Relaxed structures from a DFT study of these cases:
- C on O's site with added H near the interface of amorphous Al2O3 on amorphous InGa3Zn2O8
- C on O's site near the interface of amorphous Al2O3 on amorphous InGa3Zn2O8

They can include metastable forms and reference structures, such as a clean host or a free molecule. Learned potentials proposed many of the starting structures, and made any amorphous part.

A periodic cell (Al52CGa30In10O157Zn20, charge -1, net moment 1 μB), relaxed in r2SCAN:
270
Lattice="11 0 0 0 11 0 0 0 25.3497" pbc="T T T"
Ga 8.363 3.898 0.241
O 7.862 9.358 0.234
O 0.278 9.893 0.289
In 2.513 3.889 0.437
Zn 7.558 0.314 0.717
Zn 3.604 0.662 0.684
O 5.625 7.188 0.781
Ga 9.58 9.073 0.933
Ga 5.539 5.226 0.968
Ga 3.42 7.329 1.017
O 5.784 3.177 1.216
O 3.68 5.459 1.161
O 8.94 5.453 1.18
O 1.501 7.714 1.203
In 10.973 6.175 1.254
O 8.971 2.811 1.623
O 2.987 2.276 1.68
Zn 10.918 2.853 1.704
O 3.287 10.089 1.732
O 0.35 0.971 1.769
Zn 1.434 9.699 1.907
O 8.976 10.538 2.14
O 6.268 0.336 2.185
O 0.778 4.45 2.332
O 9.859 7.78 2.333
Ga 6.033 2.079 2.628
O 5.996 5.487 2.814
Zn 8.297 6.382 2.799
O 3.909 7.804 2.794
O 7.255 7.975 3.144
Ga 10.277 0.359 3.169
Zn 8.689 3.649 3.299
Ga 5.607 7.271 3.325
Ga 2.819 1.997 3.462
Ga 3.836 9.839 3.459
In 7.278 9.996 3.48
O 0.372 9.814 3.603
O 4.643 2.519 3.878
Zn 4.772 4.556 3.927
O 0.954 6.705 3.878
O 7.271 2.426 3.956
Ga 10.708 8.053 3.965
O 2.849 0.327 4.128
Ga 1.264 4.797 4.085
O 9.999 1.848 4.278
O 8.71 5.211 4.331
Zn 2.795 7.122 4.368
O 5.408 9.753 4.397
O 1.749 2.932 4.58
O 3.102 5.19 4.687
O 8.666 10.664 4.924
O 2.946 8.91 5.057
Zn 1.591 10.341 5.141
Ga 8.305 1.5 5.229
O 5.126 7.208 5.162
Ga 5.489 2.427 5.58
O 5.903 4.241 5.637
O 10.007 7.962 5.627
O 0.517 4.679 5.83
Zn 10.708 2.881 5.861
Ga 4.623 8.847 5.993
O 6.65 1.116 6.126
In 7.809 4.961 6.251
Zn 4.796 5.846 6.42
O 8.761 2.835 6.514
In 2.435 3.844 6.549
Zn 10.744 6.309 6.605
In 9.121 9.544 6.694
O 0.51 10.271 6.674
O 4.05 2.428 6.752
O 4.546 10.44 7.005
O 7.08 9.138 7.195
O 0.957 2.414 7.417
O 1.367 7.043 7.416
Ga 6.323 10.792 7.431
O 9.204 5.698 7.512
O 6.304 6.012 7.655
Zn 1.49 0.532 7.792
O 3.633 5.085 7.753
O 4.212 8.043 7.814
Ga 0.854 8.717 7.753
O 8.836 0.22 8.079
Ga 4.455 1.919 8.47
In 8.045 2.203 8.508
O 10.118 8.787 8.451
O 6.135 1.17 8.718
Zn 2.876 6.698 8.719
Ga 3.862 9.79 8.691
In 6.184 7.813 8.796
O 2.011 9.58 8.842
O 3.165 0.736 8.905
Ga 5.452 4.831 8.956
O 7.132 3.998 9.056
Ga 0.366 2.731 9.18
Zn 8.793 5.12 9.299
O 9.657 3.209 9.541
O 5.522 9.716 9.608
O 0.259 0.864 9.676
O 4.509 3.301 9.677
O 1.595 3.965 9.755
Ga 9.598 10.926 9.781
Ga 9.534 7.88 9.933
O 4.847 6.281 9.99
O 7.803 7.288 9.968
Zn 1.923 0.068 10.384
O 10.101 6.21 10.388
Zn 6.327 0.234 10.605
O 8.236 1.002 10.555
O 2.04 6.991 10.572
Ga 3.044 3.359 10.779
O 9.837 9.472 10.96
In 0.801 5.398 11.231
O 3.007 9.797 11.288
O 2.459 1.755 11.476
In 9.206 2.58 11.688
Ga 4.429 6.319 11.805
Zn 7.872 6.306 11.751
Ga 2.179 8.301 11.894
O 3.298 4.735 11.995
O 5.35 0.988 12.073
O 0.064 3.537 12.074
O 8.271 4.456 12.102
O 6.089 6.844 12.43
Zn 3.723 0.13 12.53
O 10.342 1.061 12.79
Ga 1.105 1.576 12.771
Ga 9.858 9.135 12.825
O 8.503 7.876 12.892
O 3.485 7.484 12.954
O 0.626 8.359 13.019
O 0.632 5.692 13.337
Ga 6.128 2.036 13.369
O 2 0.069 13.474
Ga 6.761 8.22 13.548
O 8.051 2.086 13.575
C 5.871 3.92 13.669
Zn 3.886 3.994 13.717
Al 7.951 4.111 13.814
O 6.562 10.003 13.75
Al 0.208 4.079 13.865
O 1.47 2.819 14.028
Al 0.655 7.107 14.339
O 9.709 10.069 14.395
Ga 9.447 0.987 14.555
O 9.596 3.93 14.573
O 7.67 5.663 14.753
Al 3.723 7.496 14.8
Al 5.86 5.508 15.022
O 4.062 5.709 14.958
O 5.753 7.49 15.024
O 5.553 1.39 15.104
O 3.366 9.301 15.083
Al 2.012 10.489 15.116
O 2.051 6.897 15.339
Al 6.508 10.857 15.265
O 10.284 7.341 15.394
O 3.271 3.44 15.614
Al 1.556 2.532 15.828
O 8.096 0.398 15.897
O 10.608 1.903 15.886
O 0.842 4.313 15.857
Al 2.533 5.181 15.871
Al 8.691 6.59 15.905
Al 9.915 9.067 15.914
O 2.347 0.95 16.039
O 0.673 9.708 16.029
Al 4.835 2.734 16.143
O 8.217 8.354 16.055
Al 9.89 3.58 16.376
O 5.865 4.188 16.393
O 5.757 9.799 16.446
Al 6.515 8.145 16.697
Al 4.097 9.393 16.708
O 8.159 2.921 16.941
O 9.133 5.184 16.945
O 4.185 7.691 17.056
O 6.989 6.408 17.159
Al 7.373 4.524 17.299
Al 8.051 1.253 17.451
O 2.648 5.337 17.621
O 4.422 1.977 17.655
O 2.965 10.213 17.661
O 1.654 2.58 17.778
Al 1.195 9.646 17.754
Al 2.794 1.047 17.904
Al 2.975 7.007 18.146
O 10.284 9.145 18.133
O 10.444 3.483 18.203
O 1.505 7.986 18.23
O 6.631 0.636 18.318
Al 1.298 4.349 18.366
O 6.888 8.563 18.43
O 9.444 0.844 18.485
Al 0.027 1.815 18.525
O 0.99 0.227 18.59
O 0.238 5.747 18.646
Al 9.56 5.069 18.931
Al 7.372 6.891 18.909
Al 10.862 7.466 18.954
O 7.613 4.781 19.067
O 9.112 6.896 19.09
Al 5.245 1.589 19.201
Al 6.472 10.084 19.337
Al 9.54 10.273 19.348
O 3.508 0.967 19.663
O 4.835 9.378 19.697
O 3.562 6.816 19.786
O 6.056 2.943 20.134
O 2.001 4.24 20.083
O 6.078 6.47 20.07
O 8.038 10.055 20.222
O 0.571 1.912 20.251
Al 1.076 0.166 20.479
Al 6.284 4.73 20.49
O 5.823 0.497 20.626
Al 5.01 7.842 20.648
O 2.211 9.77 20.616
O 9.872 4.717 20.671
O 0.283 7.546 20.683
Al 3.887 10.514 20.678
Al 3.04 5.507 20.824
O 10.519 10.357 20.786
Al 1.399 3.038 21.256
O 4.472 4.634 21.41
Al 6.658 1.856 21.479
Al 0.119 5.863 21.504
Al 1.829 8.166 21.539
O 6.338 8.548 21.686
O 1.875 6.248 21.919
O 3.682 8.176 21.906
Al 7.692 9.558 21.892
O 8.342 2.346 21.991
O 7.287 4.891 22.033
Al 8.98 4.225 22.152
O 1.099 0.419 22.285
O 2.781 2.458 22.267
O 0.476 3.96 22.405
O 4.014 10.938 22.495
Al 10.717 10.184 22.596
Al 4.223 3.414 22.67
O 9.189 9.057 22.724
O 9.872 6.05 22.759
O 7.197 0.078 22.874
O 5.715 2.475 22.856
O 0.912 8.84 23.05
Al 2.575 0.829 23.054
Al 8.516 1.336 23.466
Al 6.659 5.761 23.453
O 5.085 6.383 23.508
Al 4.293 7.904 23.504
Al 5.47 10.792 23.541
Al 9.323 7.476 23.555
O 10.028 0.473 23.89
O 9.32 3.798 23.962
Al 0.088 3.967 24.082
O 7.662 7.099 24.068
O 5.445 9.141 24.188
O 4.104 3.49 24.436
O 2.156 0.556 24.71
O 2.956 8.01 24.655
Al 5.762 2.599 24.776
O 6.694 4.57 24.841
Al 1.128 8.387 24.79
O 5.176 0.867 24.909
O 7.589 1.91 24.876
O 0.972 5.165 25.009
O 10.341 7.697 24.997
O 0.553 2.595 25.101
Al 6.647 8.181 25.086
Al 0.443 0.748 25.241

A periodic cell (Al52CGa30In10O157Zn20, charge +2), relaxed in r2SCAN:
270
Lattice="11 0 0 0 11 0 0 0 25.3497" pbc="T T T"
Ga 8.365 3.916 0.219
O 7.872 9.394 0.231
O 0.301 9.915 0.284
In 2.524 3.906 0.424
Zn 7.563 0.356 0.718
Zn 3.634 0.69 0.702
O 5.589 7.178 0.67
Ga 9.593 9.109 0.929
Ga 5.543 5.231 0.973
Ga 3.46 7.339 0.995
O 8.941 5.479 1.137
O 5.806 3.216 1.213
O 3.685 5.465 1.168
O 1.532 7.728 1.195
In 10.982 6.202 1.25
O 8.978 2.837 1.61
O 3.005 2.308 1.682
Zn 10.92 2.894 1.68
O 3.302 10.114 1.74
O 0.372 1.016 1.763
Zn 1.456 9.693 1.903
O 8.984 10.574 2.137
O 6.261 0.375 2.18
O 0.771 4.484 2.329
O 9.858 7.81 2.326
Ga 6.016 2.115 2.631
Zn 8.29 6.422 2.736
O 5.997 5.52 2.812
O 3.941 7.822 2.782
Ga 10.294 0.403 3.141
O 7.239 8.011 3.075
Zn 8.664 3.692 3.264
Ga 5.617 7.29 3.366
In 7.274 10.024 3.446
Ga 2.796 2.025 3.457
Ga 3.858 9.884 3.46
O 0.366 9.843 3.592
O 4.623 2.559 3.877
Zn 4.74 4.594 3.902
O 0.929 6.74 3.882
O 7.253 2.475 3.957
Ga 10.687 8.09 3.963
O 2.86 0.362 4.144
Ga 1.243 4.838 4.078
O 9.981 1.852 4.283
O 8.708 5.264 4.285
Zn 2.776 7.157 4.3
O 5.42 9.794 4.415
O 1.728 2.968 4.581
O 3.085 5.237 4.695
O 8.59 10.695 4.948
O 2.959 8.92 5.04
Zn 1.591 10.331 5.102
Ga 8.28 1.541 5.215
O 5.187 7.236 5.194
Ga 5.441 2.469 5.58
O 5.86 4.279 5.641
O 10.03 8.038 5.654
Zn 10.695 2.916 5.813
O 0.49 4.72 5.827
Ga 4.628 8.87 5.98
O 6.633 1.211 6.188
In 7.781 5.011 6.166
Zn 4.78 5.876 6.432
O 8.736 2.906 6.489
In 2.41 3.899 6.529
Zn 10.696 6.332 6.594
In 9.032 9.565 6.675
O 0.579 10.344 6.695
O 3.991 2.438 6.755
O 4.51 10.457 7.02
O 7.016 9.156 7.221
O 0.915 2.461 7.408
Ga 6.291 10.834 7.421
O 9.109 5.796 7.482
O 1.257 7.082 7.485
Zn 1.617 0.655 7.605
O 6.289 5.995 7.696
O 3.607 5.109 7.77
O 4.193 8.038 7.792
Ga 0.8 8.789 7.75
O 8.725 0.268 8.055
In 7.95 2.246 8.421
Ga 4.395 1.911 8.465
O 10.05 8.954 8.49
Zn 2.819 6.736 8.655
Ga 3.829 9.767 8.683
O 6.068 1.171 8.754
In 6.143 7.825 8.785
O 3.078 0.732 8.895
O 2.012 9.443 8.931
Ga 5.407 4.826 8.961
Ga 0.285 2.692 9.159
O 7.077 3.987 9.204
Zn 8.749 5.112 9.23
O 9.577 3.207 9.512
O 4.427 3.292 9.684
O 5.432 9.696 9.672
Ga 9.524 10.911 9.724
O 0.139 0.886 9.755
O 1.52 3.929 9.767
Ga 9.484 7.934 9.916
O 4.874 6.294 10.007
O 7.728 7.441 10.086
O 10.096 6.259 10.223
Zn 1.76 10.96 10.28
Zn 6.247 0.231 10.621
O 8.162 0.949 10.595
O 2.142 6.832 10.645
Ga 2.955 3.273 10.766
O 9.894 9.495 10.988
In 0.683 5.371 11.124
O 2.877 9.813 11.324
O 2.324 1.702 11.491
In 8.998 2.601 11.604
Ga 4.28 6.156 11.723
Zn 7.692 6.401 11.734
Ga 2.191 8.249 11.849
O 0.001 3.394 11.984
O 5.191 1.038 12.065
O 3.294 4.551 12.081
O 8.536 4.662 12.081
Zn 3.506 0.23 12.432
O 5.935 5.936 12.595
Ga 0.919 1.607 12.744
Ga 9.975 9.132 12.806
O 3.565 7.476 12.866
O 8.557 7.9 12.907
O 10.078 1.201 13.016
O 0.669 8.288 13.039
O 0.533 5.636 13.285
Ga 5.768 2.128 13.398
O 7.517 2.655 13.44
O 1.754 0.07 13.46
Zn 3.947 3.893 13.75
Al 0.132 4.003 13.664
Al 8.213 4.278 13.744
O 6.87 10.269 13.784
O 1.352 2.825 14.078
Ga 7.38 8.608 14.099
Al 5.993 5.968 14.344
Al 0.645 7.023 14.327
O 9.774 9.943 14.486
O 9.677 3.847 14.622
O 7.8 5.793 14.592
Al 3.73 7.527 14.655
Ga 9.645 0.823 14.781
O 4.221 5.709 14.846
O 5.826 7.678 14.842
C 5.848 4.038 14.961
O 5.364 1.224 15.055
O 3.36 9.291 15.054
Al 2.042 10.512 15.067
O 2.123 6.809 15.232
Al 6.553 10.953 15.33
O 10.345 7.315 15.491
O 3.229 3.462 15.621
O 2.605 1.048 15.83
O 8.149 0.513 15.916
Al 1.496 2.536 15.87
Al 2.618 5.173 15.888
Al 8.718 6.572 15.927
O 8.141 8.321 15.93
O 10.706 1.843 16.024
Al 10.062 9.023 16.048
Al 4.155 2.01 16.063
O 5.888 3.658 16.117
O 0.754 9.793 16.068
O 0.89 4.287 16.174
Al 9.981 3.579 16.442
O 5.789 9.793 16.401
Al 6.341 8.046 16.745
Al 4.119 9.439 16.67
O 9.153 5.157 16.895
O 8.184 2.926 16.981
O 4.33 7.73 17.047
O 6.944 6.288 17.077
Al 7.469 4.512 17.328
Al 8.061 1.274 17.539
O 2.789 5.372 17.616
O 2.982 10.283 17.608
O 4.343 1.837 17.761
O 1.688 2.475 17.812
Al 1.268 9.648 17.788
O 10.304 9.128 18.042
Al 2.764 1 18.24
Al 3.088 7.029 18.165
O 1.578 7.972 18.177
O 6.63 0.578 18.282
O 10.441 3.455 18.255
Al 1.344 4.356 18.25
O 6.888 8.476 18.397
O 9.474 0.818 18.505
O 1.018 0.201 18.646
Al 0.032 1.804 18.589
O 0.273 5.728 18.571
Al 7.396 6.825 18.921
Al 10.921 7.415 18.928
Al 9.622 5.049 18.973
O 9.148 6.878 18.985
O 7.651 4.785 19.062
Al 5.278 1.501 19.279
Al 6.486 10.018 19.372
Al 9.577 10.238 19.353
O 4.827 9.342 19.657
O 3.611 6.822 19.808
O 3.53 0.868 19.857
O 2.013 4.243 20.023
O 6.1 2.898 20.12
O 6.092 6.422 20.057
O 8.083 9.973 20.175
O 0.6 1.894 20.292
Al 6.252 4.686 20.534
Al 1.075 0.145 20.555
O 5.946 0.441 20.621
O 2.141 9.699 20.562
O 9.896 4.733 20.691
O 0.293 7.498 20.652
Al 5.055 7.81 20.658
Al 3.059 5.486 20.801
Al 3.838 10.303 20.803
O 10.52 10.345 20.804
Al 1.429 3.07 21.246
O 4.481 4.578 21.358
Al 6.717 1.812 21.503
Al 1.811 8.147 21.547
Al 0.158 5.84 21.562
O 6.383 8.575 21.6
O 1.935 6.277 21.906
O 3.71 8.344 21.866
Al 7.724 9.583 21.888
O 8.384 2.366 21.976
O 7.287 4.893 22.029
Al 8.97 4.235 22.159
O 1.139 0.364 22.322
O 2.781 2.465 22.266
O 0.547 4.035 22.395
O 4.04 10.952 22.522
Al 10.718 10.174 22.641
Al 4.239 3.393 22.662
O 9.197 9.065 22.737
O 5.731 2.459 22.838
O 9.885 6.055 22.78
O 7.239 0.122 22.854
O 0.905 8.806 23.043
Al 2.604 0.85 23.078
O 5.081 6.438 23.29
Al 6.645 5.793 23.434
Al 8.572 1.393 23.48
Al 4.308 7.961 23.477
Al 9.328 7.483 23.574
Al 5.507 10.842 23.554
O 10.059 0.494 23.893
O 9.348 3.778 23.94
Al 0.112 4 24.074
O 7.655 7.122 24.051
O 5.489 9.171 24.143
O 4.123 3.51 24.419
O 2.977 8.027 24.63
O 2.189 0.584 24.729
Al 5.782 2.635 24.773
O 6.684 4.593 24.808
Al 1.147 8.391 24.795
O 5.208 0.899 24.925
O 7.607 1.951 24.869
O 0.986 5.2 25.002
O 10.348 7.722 25.007
O 0.585 2.624 25.081
Al 6.666 8.216 25.079
Al 0.478 0.774 25.25

A periodic cell (Al52CGa30In10O157Zn20, charge +3, net moment 1 μB), relaxed in r2SCAN:
270
Lattice="11 0 0 0 11 0 0 0 25.3497" pbc="T T T"
Ga 8.286 3.912 0.246
O 7.865 9.383 0.212
O 0.296 9.899 0.292
In 2.523 3.851 0.381
O 5.491 7.106 0.413
Zn 7.534 0.333 0.653
Zn 3.666 0.655 0.712
Ga 5.523 5.212 0.922
Ga 9.58 9.102 0.938
Ga 3.414 7.276 1.002
O 8.887 5.491 1.077
O 5.885 3.235 1.167
O 3.663 5.405 1.167
O 1.511 7.707 1.219
In 10.955 6.182 1.278
O 8.977 2.85 1.61
O 3.046 2.291 1.667
Zn 10.916 2.874 1.699
O 3.299 10.089 1.742
O 0.388 1.005 1.775
Zn 1.452 9.677 1.916
O 8.984 10.572 2.117
O 6.261 0.382 2.151
O 9.83 7.793 2.334
O 0.721 4.473 2.351
Ga 6.035 2.124 2.598
O 5.993 5.551 2.747
Zn 8.248 6.418 2.708
O 3.947 7.778 2.747
O 7.183 8.036 2.906
Ga 10.292 0.382 3.143
Zn 8.678 3.701 3.274
Ga 2.813 2.019 3.445
Ga 5.614 7.301 3.381
In 7.273 10.026 3.413
Ga 3.856 9.891 3.459
O 0.361 9.826 3.596
O 4.64 2.571 3.838
Zn 4.739 4.607 3.848
O 7.261 2.479 3.935
O 0.907 6.724 3.882
Ga 10.668 8.076 3.966
O 2.861 0.36 4.146
Ga 1.241 4.823 4.082
O 9.994 1.848 4.274
O 8.688 5.29 4.27
Zn 2.754 7.147 4.252
O 5.427 9.755 4.389
O 1.746 2.961 4.568
O 3.093 5.24 4.672
O 8.599 10.684 4.918
O 2.955 8.903 4.999
Zn 1.591 10.328 5.11
Ga 8.29 1.534 5.184
O 5.228 7.227 5.194
Ga 5.468 2.49 5.539
O 5.875 4.3 5.587
O 9.995 8.008 5.645
Zn 10.691 2.902 5.831
O 0.493 4.699 5.827
Ga 4.606 8.841 5.963
O 6.638 1.202 6.136
In 7.78 5.03 6.167
Zn 4.772 5.85 6.399
O 8.732 2.904 6.462
In 2.418 3.864 6.512
Zn 10.696 6.317 6.573
O 4.029 2.444 6.722
In 9.05 9.577 6.669
O 0.533 10.295 6.676
O 4.477 10.445 6.968
O 7.026 9.174 7.213
Ga 6.25 10.827 7.339
O 0.921 2.454 7.424
O 9.123 5.783 7.496
O 1.253 7.038 7.503
Zn 1.521 0.606 7.663
O 3.617 5.079 7.745
O 6.28 5.999 7.678
O 4.168 8.03 7.758
Ga 0.78 8.742 7.751
O 8.801 0.275 8.061
Ga 4.386 1.911 8.436
In 7.968 2.226 8.387
O 10.029 8.863 8.464
Zn 2.837 6.702 8.648
Ga 3.797 9.767 8.639
O 6.071 1.152 8.695
In 6.124 7.823 8.764
O 3.078 0.729 8.873
Ga 5.386 4.812 8.929
O 1.976 9.482 8.892
O 7.06 3.962 9.125
Ga 0.314 2.715 9.183
Zn 8.703 5.079 9.212
O 9.582 3.197 9.501
O 5.389 9.674 9.63
O 0.173 0.892 9.744
O 4.438 3.272 9.672
Ga 9.546 10.92 9.744
O 1.568 3.934 9.807
Ga 9.403 7.918 9.901
O 4.802 6.286 9.961
O 7.654 7.455 10.123
Zn 1.791 10.988 10.293
O 9.887 6.223 10.424
Zn 6.247 0.198 10.491
O 8.161 0.912 10.621
O 2.061 6.857 10.607
Ga 3.016 3.299 10.822
O 9.894 9.473 10.954
In 0.638 5.398 11.081
O 2.893 9.802 11.286
O 2.403 1.71 11.531
In 9.052 2.567 11.605
Ga 4.345 6.2 11.717
Zn 7.8 6.338 11.777
Ga 2.162 8.259 11.82
O 10.951 3.489 11.926
O 5.322 0.884 12.1
O 3.526 4.521 12.135
O 8.169 4.402 12.234
Zn 3.573 0.181 12.425
O 5.989 6.137 12.574
Ga 1.037 1.552 12.81
O 3.53 7.486 12.846
Ga 9.978 9.152 12.779
O 10.234 1.135 12.916
O 8.459 8.037 12.957
O 0.665 8.321 13.036
O 0.517 5.671 13.246
O 1.877 0.021 13.483
Ga 6.379 1.123 13.529
Al 0.091 4.037 13.599
O 7.914 2.146 13.688
Al 8.047 4.032 13.943
Zn 4.152 4.135 13.877
O 1.317 2.876 14.062
Al 6.086 6.304 14.289
Al 0.62 7.037 14.306
Ga 7.528 8.901 14.282
O 6.783 10.528 14.316
O 9.633 9.995 14.414
O 9.683 3.933 14.617
Al 3.662 7.521 14.637
Ga 9.5 0.974 14.669
O 7.726 5.728 14.678
O 4.447 5.879 14.845
O 5.973 7.922 14.921
C 6.103 3.796 15.026
O 3.336 9.238 15.131
Al 2.058 10.51 15.129
O 5.462 1.432 15.204
O 2.117 6.725 15.19
O 10.322 7.392 15.442
O 3.283 3.568 15.561
O 2.58 1.115 15.764
Al 1.413 2.526 15.848
Al 8.711 6.637 15.948
O 10.672 1.902 15.968
Al 2.51 5.16 15.979
Al 10.006 9.122 16.025
Al 6.551 0.216 16.102
O 8.361 0.454 16.107
Al 4.073 2.064 16.069
O 8.207 8.427 16.055
O 0.694 9.838 16.066
O 5.986 3.986 16.22
O 0.887 4.293 16.202
Al 10.038 3.679 16.423
O 5.704 9.819 16.685
O 8.303 3.056 16.831
Al 4.055 9.367 16.778
O 9.234 5.265 16.927
Al 6.326 8.086 16.86
O 7.021 6.37 17.113
O 4.331 7.68 17.146
Al 7.527 4.596 17.286
O 2.887 10.327 17.547
Al 8.271 1.481 17.55
O 2.772 5.362 17.682
O 6.615 1.028 17.809
O 4.234 1.879 17.774
O 1.66 2.473 17.823
Al 1.197 9.652 17.81
O 10.325 9.158 18.111
O 1.591 7.982 18.212
Al 2.727 0.998 18.308
O 10.456 3.487 18.277
Al 1.337 4.35 18.336
Al 3.096 7.012 18.279
O 6.885 8.429 18.519
O 0.301 5.75 18.626
O 0.979 0.213 18.686
O 9.484 0.921 18.66
Al 0.049 1.845 18.659
O 7.678 4.759 19.038
Al 9.64 5.076 18.984
Al 7.408 6.785 18.979
Al 10.917 7.433 18.991
Al 5.372 1.493 19.128
O 9.156 6.881 19.075
Al 9.588 10.281 19.394
O 4.696 9.151 19.731
Al 6.417 9.625 19.784
O 3.509 0.767 19.879
O 3.575 6.744 19.931
O 6.131 2.831 20.119
O 1.995 4.202 20.084
O 6.088 6.35 20.091
O 8.136 9.943 20.209
O 6.074 0.372 20.335
O 0.598 1.885 20.35
Al 6.256 4.603 20.515
O 2.027 9.629 20.549
Al 1.057 0.13 20.585
O 9.913 4.73 20.702
O 0.263 7.458 20.728
Al 3.72 10.171 20.801
Al 3.034 5.41 20.895
Al 4.997 7.615 20.886
O 10.492 10.376 20.876
Al 1.427 3.033 21.306
O 4.481 4.493 21.372
O 6.427 8.682 21.425
Al 6.778 1.655 21.473
Al 0.151 5.803 21.607
Al 1.76 8.117 21.6
O 8.419 2.366 21.928
O 3.612 8.422 21.941
Al 7.81 9.618 21.936
O 7.293 4.859 22.005
O 1.917 6.238 21.987
Al 8.962 4.212 22.117
O 2.771 2.424 22.302
O 1.163 0.328 22.352
O 0.534 4.003 22.429
O 4.063 10.952 22.47
Al 4.269 3.281 22.625
O 7.163 0.126 22.726
Al 10.725 10.188 22.689
O 5.748 2.349 22.797
O 5.163 6.646 22.813
O 9.221 9.057 22.817
O 9.868 5.959 22.861
Al 2.63 0.805 23.089
O 0.879 8.791 23.088
Al 6.614 5.826 23.332
Al 4.275 8 23.514
Al 5.516 10.873 23.505
Al 8.798 1.732 23.556
Al 9.334 7.444 23.599
O 10.098 0.561 23.93
O 9.345 3.592 23.93
O 7.623 7.142 23.977
Al 0.104 3.999 24.101
O 5.501 9.189 24.091
O 4.161 3.504 24.379
O 2.95 7.96 24.646
O 2.217 0.557 24.745
Al 5.797 2.609 24.728
O 6.646 4.625 24.711
Al 1.121 8.363 24.824
O 5.223 0.88 24.92
O 7.6 1.963 24.855
O 0.967 5.197 25.026
O 10.331 7.693 25.038
Al 6.662 8.224 25.04
O 0.628 2.626 25.1
Al 0.51 0.763 25.272
